Simulation summary

Q: What does PBEsol give for substitutional chlorine on the sulfur site paired with substitutional nitrogen on the sulfur site in 2H-molybdenum disulphide (2H phase, experimental lattice constants, charge state 0, C_3v symmetry)?
A: The average N–Mo bond length over 3 bonds to the defect N is 1.989 Å.